DFT results

Mg2VI6 in P-1, S substituting for I (next to 3 Mg), 1 in 24 by rVV10 → ΔE<sub>sub</sub> 0.55 eV
Ba<sub>3</sub>Hf<sub>2</sub>InO<sub>9</sub> in #164, substitutional Sr on the Ba site (site 1 of 2), 1 in every 6 substituted by r²SCAN+D3(BJ)-ATM → ΔE<sub>sub</sub> 0.25 eV
Hf<sub>2</sub>FeIr<sub>2</sub>CoGa<sub>2</sub> in #115, substitutional Al on the Ga site, x_Al = 25% by DFT-HSE06 → mean density of states in a window of roughly ±0.4 eV centred on E<sub>F</sub> 0.114 states/eV per atom, spin polarization near the Fermi level 90.63 %, total spin moment per cell 2.001 μ_B, largest local spin magnetic moment μ<sub>spin</sub> 1.589 μ_B
Ga<sub>2</sub>CrAlO<sub>6</sub> in #146 by DFT-r2SCAN → net spin moment 0.30 μB/atom